Calculated properties

Formula & Space group & Case & Functional & Remark & Result \\
\hline
the Li adatom on Li-terminated L12 Al3Li(100) & - & top atoms shifted to the lowest form found in the cut's own cell & RPBE & not checked against measurements; this form of the face wouldn't be stable in equilibrium & effective formation energy (against the bulk, stoichiometric crystal at 300 °C) 0.25 eV \\
ruthenium adatom on the Al termination of CsCl-type RuAl(100) & - & ideal bulk truncation, energetically most favorable termination & RPBE & not checked against measurements; uses lower magnetic states in which it wasn't relaxed & effective formation energy (against the bulk, stoichiometric crystal at 300 °C) 1.37 eV \\
Ti adatom on D0_22 Al$_{3}$Ti(001) (Al-terminated) & - & ideal bulk truncation, energetically most favorable termination & GGA-PBEsol & not checked against measurements; its lowest form is Ti on Al's site plus Al adatom; uses lower magnetic states in which it wasn't relaxed & effective formation energy (against the bulk, stoichiometric crystal at 300 °C) 1.85 eV \\
Al adatom on Al/Ti-terminated L10 TiAl(101) & - & bulk-terminated surface & RPBE & not checked against measurements; uses lower magnetic states in which it wasn't relaxed & effective formation energy (against the bulk, stoichiometric crystal at 300 °C) 1.14 eV \\
Al$_{2}$Ca & Fd$\bar{3}$m, #227 & complex of one Al atom on an Ca site and one Ca vacancy & r²SCAN & this method missed its lab check on diffusion in compounds & effective formation energy (stoichiometric crystal at 300 °C) 2.78 eV \\
the Ni adatom on Al/Ni-terminated D513 Ni2Al3(11-20) & - & ideal cut & GGA-PBEsol & not checked against measurements; this ideal face wouldn't be stable in equilibrium & effective formation energy (against the bulk, stoichiometric crystal at 300 °C) 0.32 eV \\
surface Rh vacancy on Rh/Si-terminated RhSi(010) (MnP structure) & - & bulk-terminated surface & GGA-PBEsol & not checked against measurements & effective formation energy (against the bulk, stoichiometric crystal at 300 °C) 0.85 eV \\
Pd adatom on the Fe$_{2}$P-type Pd$_{2}$Si(0001) surface with mixed Pd/Si termination & - & ideal bulk truncation, energetically most favorable termination & RPBE & not checked against measurements; the crystal distorts easily, so it may depend on the cell & effective formation energy (against the bulk, stoichiometric crystal at 300 °C) 0.51 eV \\
Si$_{3}$W$_{5}$ & I4/mcm, #140 & complex of one Si atom on an W site and one W vacancy & r²SCAN & this method missed its lab check on diffusion in compounds & effective formation energy (stoichiometric crystal at 300 °C) 2.67 eV \\
Al vacancy on Al/Y-terminated C15 Al2Y(111) & - & ideal bulk truncation, energetically most favorable termination & RPBE & not checked against measurements; a lower form of the defect may exist; uses lower magnetic states in which it wasn't relaxed; this ideal face wouldn't be stable in equilibrium & effective formation energy (against the bulk, stoichiometric crystal at 300 °C) 1.25 eV \\
Al$_{3}$Ni$_{5}$ & Cmmm, #65 & native Al interstitial, with lattice parameters ordered a < b & GGA-PBEsol & not checked against measurements; its lowest form is Al on Ni's site plus Ni interstitial & effective formation energy (stoichiometric crystal at 300 °C) 3.94 eV; binding energy (positive if they attract) (Al on Ni's site and Ni interstitial) 0.19 eV \\
Al$_{4}$Ca & I4/mmm, #139 & native Al interstitial & r²SCAN & not checked against measurements & effective formation energy (stoichiometric crystal at 300 °C) 2.06 eV \\
silicon adatom on the silicon-terminated (001) face of Pt$_{2}$Si (I4/mmm) & - & ideal bulk truncation, energetically most favorable termination & r²SCAN & not checked against measurements; this ideal face wouldn't be stable in equilibrium & effective formation energy (against the bulk, stoichiometric crystal at 300 °C) 1.99 eV \\
AlRe$_{2}$ & I4/mmm, #139 & complex of one Al atom on an Re site and one Re vacancy & GGA-PBEsol & the same calculation in r2SCAN missed its lab check on diffusion in compounds & effective formation energy (stoichiometric crystal at 300 °C) 3.14 eV \\
zirconium adatom on the aluminum/zirconium-terminated (100) face of L1_2-ordered Al$_{3}$Zr & - & ideal bulk truncation, energetically most favorable termination & GGA-PBEsol & not checked against measurements; uses lower magnetic states in which it wasn't relaxed & effective formation energy (against the bulk, stoichiometric crystal at 300 °C) 2.75 eV \\
OsSi & Pm$\bar{3}$m, #221 & native Os interstitial & RPBE & not checked against measurements & effective formation energy (stoichiometric crystal at 300 °C) 7.87 eV \\
silicon vacancy on the silicon-terminated (010) face of ZrSi in the CrB structure & - & ideal bulk truncation, energetically most favorable termination & GGA-PBEsol & not checked against measurements & effective formation energy (against the bulk, stoichiometric crystal at 300 °C) 1.65 eV \\
Al adatom on Al-terminated A15 Mo3Al(111) & - & ideal bulk truncation, energetically most favorable termination & GGA-PBEsol & not checked against measurements; this ideal face wouldn't be stable in equilibrium & effective formation energy (against the bulk, stoichiometric crystal at 300 °C) -0.56 eV \\
vacancy left by removing one Ni atom from the Al/Ni-terminated (110) surface of CsCl-type NiAl & - & bulk-terminated surface & r²SCAN & not checked against measurements & effective formation energy (against the bulk, stoichiometric crystal at 300 °C) 0.73 eV \\
Al$_{2}$La & Fd$\bar{3}$m, #227 & missing La atom & GGA-PBEsol & the same calculation in r2SCAN missed its lab check on diffusion in compounds & effective formation energy (stoichiometric crystal at 300 °C) 1.47 eV \\
adsorbed atomic Al on the Zr-terminated surface of (10$\bar{1}$0)-oriented P6/mmm Zr$_{4}$Al$_{3}$ & - & ideal bulk truncation, energetically most favorable termination & RPBE & not checked against measurements; uses lower magnetic states in which it wasn't relaxed & effective formation energy (against the bulk, stoichiometric crystal at 300 °C) 0.63 eV \\
the Ni adatom on Ni/Si-terminated L12 Ni3Si(100) & - & top atoms shifted to the lowest form found in the cut's own cell & RPBE & not checked against measurements; uses lower magnetic states in which it wasn't relaxed & effective formation energy (against the bulk, stoichiometric crystal at 300 °C) 0.55 eV \\
Al$_{6}$Re & Cmcm, #63 & missing Re atom & r²SCAN & this method missed its lab check on diffusion in compounds & effective formation energy (stoichiometric crystal at 300 °C) 1.20 eV \\
vacant Lu site at the Si-terminated (110) facet of LuSi (structure type CrB) & - & ideal bulk truncation, energetically most favorable termination & GGA-PBEsol & not checked against measurements; its lowest form is 2 × Si vacancy plus Lu vacancy plus 2 × Si adatom; a lower form of the defect may exist; uses lower magnetic states in which it wasn't relaxed & effective formation energy (against the bulk, stoichiometric crystal at 300 °C) 1.20 eV \\